r²SCAN predicts that Ra<sub>3</sub>Zn<sub>2</sub>Ga (C2/c) has a crystal density of 6.54 g/cc, an energy above the convex hull of competing phases of 20 meV per atom, a cohesive energy of 1.89 eV per atom and an electronic DOS g(E<sub>F</sub>) of 0.59 per eV per atom.

r²SCAN gives a Mn<sub>4</sub>Fe<sub>2</sub>Ga<sub>3</sub>(109) slab (I4/mmm) an electron work function of 4.5 eV.

the study of a defect in HSE06 (on r²SCAN's structures) predicts that Mo on Hf's site in HfZr3O8 (P1) has a depth of the defect donor level from the conduction band edge (HSE06 hybrid functional) of 3.01 eV, a HSE06 defect acceptor level above the VBM of 3.83 eV and a HSE06 depth of the defect's deepest level from the nearer band edge of 2.53 eV.

HSE06 predicts that Sr2YNbO6 (P21/c) has a ΔH<sub>f</sub> of -3.2 eV per atom.

r²SCAN predicts that Ba4TbO(BO3)3 (Cm) has a crystal density of 5.12 g/cc and an energy above the convex hull of competing phases of 51 meV per atom.

r²SCAN+rVV10 predicts that BaYCuTe<sub>3</sub> (Cmcm) has a crystal density of 6.03 g/cc, an energy above the convex hull of competing phases of -35 meV per atom and a cohesive energy of 4.52 eV per atom.

r²SCAN, against HSE06's band edges gives Rh at the Si position in NiSi<sub>64</sub> (R-3m) a donor ionization energy of 0.61 eV, an acceptor transition level relative to the valence band maximum of 0.66 eV, a depth of the deepest CTL from the closest band edge of 0.29 eV, a defect emission peak energy of 0.44 eV and a classical capture barrier of 0.27 eV.

r²SCAN+rVV10 gives double perovskite Ca<sub>3</sub>TeO<sub>6</sub> a crystal density of 4.44 g/cc, an energy above the convex hull of competing phases of -75 meV per atom and a cohesive energy of 5.31 eV per atom.